{"compound": "Rh3Pr3Li", "space_group": "Cmcm", "method": "r2SCAN meta-GGA", "formation enthalpy [eV atom⁻¹]": -0.57}
{"compound": "GaMg4Li3", "space_group": "R-3m", "method": "r2SCAN meta-GGA", "volume [Å3/atom]": 19.0}
{"compound": "Bi3SbTe6", "space_group": "P21/m", "system": "O in an interstitial position (O_i)", "method": "the study of a defect (r2SCAN+rVV10, against HSE06's band edges)", "formation energy of the defect with the Fermi level at mid-gap, under growth conditions that favour it [eV]": 0.94, "interstitial E_f at E_F = E_g/2 (elemental chemical potential) [eV]": -1.26}
{"compound": "Bi10Ca2O17", "space_group": "P1", "method": "r2SCAN+rVV10", "shear modulus G [GPa]": 15, "E [GPa]": 39}
{"compound": "CaAl2O4 (monocalcium aluminate)", "space_group": "P21/m", "method": "the study of doping limits (r2SCAN+rVV10, against HSE06's band edges)", "n-type Fermi-level pinning position below the conduction band edge [eV]": 1.19, "p-type doping limit above the VBM [eV]": 0.67}
{"compound": "Mg2Ca2As2O", "space_group": "I4/mmm", "method": "HSE06 hybrid DFT", "volume [Å3/atom]": 19.0}
{"compound": "Ca5SeS4", "space_group": "I4/mmm", "method": "HSE06 hybrid DFT", "computed E_g (direct) [eV]": 3.31}
{"compound": "ZnBaGe", "space_group": "P63/mmc", "method": "r2SCAN meta-GGA", "crystal density [g cm⁻³]": 5.52, "signed distance to the hull of all other phases (positive above) [meV/atom]": -52, "atomization energy per atom [eV atom⁻¹]": 3.06, "total DOS at the Fermi energy [per eV per atom]": 0.17}
{"compound": "(10-14)-oriented ordered Hf0.5Zr0.5N surface", "space_group": "R-3m", "method": "RPBE", "remark": "on (10−14), O next to Hf, H to Hf and N", "dissociation barrier of adsorbed H2O (RPBE) [eV]": 0.26, "transition-state energy E_TS for dissociative adsorption of H2O with the RPBE functional [eV]": -0.10}
{"compound": "NiMnSc2O6", "space_group": "P21/c", "system": "(111) surface", "method": "r2SCAN+U+rVV10", "semilocal EA [eV]": 4.58, "E_vac − E_VBM (semilocal DFT) [eV]": 6.75}
{"compound": "Zn4Ti5SiO16", "space_group": "Cm", "method": "r2SCANh", "net spin moment [μB per atom]": 0.00}
{"compound": "cubic spinel zinc gallate", "method": "r2SCAN meta-GGA", "formation enthalpy [eV atom⁻¹]": -2.00}
{"compound": "K2Se2O7", "space_group": "C2/c", "method": "r2SCAN+rVV10", "crystal density [g cm⁻³]": 3.30, "signed distance to the hull of all other phases (positive above) [meV/atom]": -29, "atomization energy per atom [eV atom⁻¹]": 3.73}
{"compound": "CuRhZr", "space_group": "Cmcm", "method": "r2SCAN meta-GGA", "crystal density [g cm⁻³]": 8.86, "signed distance to the hull of all other phases (positive above) [meV/atom]": 9, "atomization energy per atom [eV atom⁻¹]": 5.58, "total DOS at the Fermi energy [per eV per atom]": 0.64}
{"compound": "(0001)-oriented 211 MAX phase AlTa2C surface", "system": "sites: 2", "method": "the study of adsorption in the RPA (on RPBE's orbitals and structures)", "ΔE_RPA(top − best non-top site) for CO [eV]": 0.67}
{"compound": "ilmenite CdSnO3", "space_group": "R-3", "method": "G0W0 with the Wannier-Mott model (from r2SCAN)", "remark": "estimated for the indirect exciton, with the direct one at 3.03 eV, and with the binding by the Wannier-Mott model", "computed G0W0+BSE optical gap [eV]": 2.92, "measured": "band gap = 3.07 eV (ilmenite)"}
{"compound": "MnV72Ge23N24", "space_group": "Fmm2", "method": "DFT (PBEsol)", "volume [Å3/atom]": 11.5}
{"compound": "In2Te2S", "space_group": "R3m", "method": "r2SCAN+rVV10", "bulk elastic modulus [GPa]": 28}
{"compound": "PtC8S4F12", "space_group": "P21/c", "method": "DD-r2SCANH with spin-orbit coupling", "computed E_g [eV]": 2.60}
{"compound": "PdLa8Ba3F32", "space_group": "P1", "method": "PBE0", "computed E_g (direct) [eV]": 4.69, "crystal density [g cm⁻³]": 5.69, "signed distance to the hull of all other phases (positive above) [meV/atom]": 52}
{"compound": "ZrAs4O12", "space_group": "Pbcn", "method": "r2SCAN meta-GGA", "remark": "with most of the surface rearranged", "equilibrium crystal shape (ECS) flatness": 1.03, "5 nm particle formation energy [eV atom⁻¹]": -1.546}
{"compound": "Mg2BaSb2", "space_group": "P-3m1", "method": "HSE06 hybrid DFT", "computed E_g (direct) [eV]": 2.15}
{"compound": "RuW31", "space_group": "Fm-3m", "system": "non-spin-polarized", "method": "r2SCAN meta-GGA", "formation enthalpy [eV atom⁻¹]": 0.03}
{"compound": "(013)-oriented RuNiSc surface", "space_group": "Imma", "system": "non-spin-polarized", "method": "r2SCAN meta-GGA", "electron work function [eV]": 3.88}
{"compound": "AlNd5Se4", "space_group": "I4/m", "method": "r2SCAN+rVV10", "crystal density [g cm⁻³]": 6.52, "signed distance to the hull of all other phases (positive above) [meV/atom]": 2, "total DOS at the Fermi energy [per eV per atom]": 0.34}
{"compound": "Ce3S4", "space_group": "I-43d", "method": "r2SCAN meta-GGA", "crystal density [g cm⁻³]": 5.57, "signed distance to the hull of all other phases (positive above) [meV/atom]": -2, "atomization energy per atom [eV atom⁻¹]": 5.79, "total DOS at the Fermi energy [per eV per atom]": 0.93, "measured": "density = 5.68 g/cm³ (cubic, theoretical density), cohesive energy = 987.7 kcal/mol"}
{"compound": "NiTa2Se4", "space_group": "P-3m1", "system": "scheme: MBD-FI, parts: layers", "method": "HSE06+TS (on r2SCAN+rVV10's structures)", "exfoliation energy from HSE06 with the Tkatchenko–Scheffler correction [meV/Å²]": 36.6}
{"compound": "Mn4Dy3CaSi4", "space_group": "P4mm", "method": "r2SCAN meta-GGA", "remark": "4f moments left out", "maximum magnetic moment on an individual atom [Bohr magnetons]": 3.60, "volume magnetization μ_0M [T]": 0.00, "abs(P(E_F)) [%]": 0.00, "energy change from FM to the most stable non-FM ordering [meV per magnetic atom]": -177}
{"compound": "(110)-oriented RhFeAs4 surface", "space_group": "P2/m", "method": "RPBE", "H adsorption energy (RPBE) [eV]": -0.04, "energy of adsorption of OH (GGA-RPBE) [eV]": 0.26, "ΔE(*H) − ΔE(*OH) (GGA-RPBE) [eV]": -0.30}
{"compound": "CuNaO", "space_group": "I4/mmm", "method": "HSE06 hybrid DFT", "net spin moment [μB per atom]": 0.00}
{"compound": "Rb4OBr2", "space_group": "P-62m", "method": "r2SCAN+rVV10", "crystal density [g cm⁻³]": 3.63, "signed distance to the hull of all other phases (positive above) [meV/atom]": 20, "atomization energy per atom [eV atom⁻¹]": 2.92}
{"compound": "RuZr23N12", "space_group": "Pmm2", "method": "r2SCAN meta-GGA", "crystal density [g cm⁻³]": 6.86, "signed distance to the hull of all other phases (positive above) [meV/atom]": 91, "atomization energy per atom [eV atom⁻¹]": 6.72, "total DOS at the Fermi energy [per eV per atom]": 0.39}